First-principles data

a single Al adatom on Al(111) with In in a quarter of its top layer by r2SCAN+rVV10 (remark: the added element's arrangement is assumed) => shortest adatom–Al bond length at the saddle point of the hop with the lowest activation energy 2.57 Å, Δz from the clean surface's topmost atom, at the saddle point of the hop with the lowest activation energy 0.93 Å, absolute Hirshfeld spin moment of the adatom at the saddle point of the easiest hop 0.00 μ_B
one Rh adatom on Rh(111) with substitutional Al at x = 0.25 in the first atomic layer by PBEsol (remark: the added element's arrangement is assumed) => shortest adatom–Al bond length at the global-minimum site 2.35 Å, adatom z coordinate at its ground-state site, with the clean surface's topmost atom at z = 0 1.73 Å, Bader charge at the most stable site -0.48 e, size of the adatom's Hirshfeld spin moment at its lowest-energy binding site 0.00 μ_B